{"formula": "AgAuAsPO4", "sg": "Pm", "xc": "rev-vdW-DF2", "remark": "doubtful: the cell and its end members may not have kept one structure", "mixing energy relative to AgAuP2O4 and AgAuAs2O4 in the Pm structure [meV/atom]": 15.81}